DFT results

| Compound | Symmetry | Method | Mean density of states in a window of roughly ±0.2 eV centred on EF [states/eV per atom] |
|---|---|---|---|
| cubic intermetallic Hg7Al | Fm-3m, No. 225 | DFT (LDA) | 0.272 |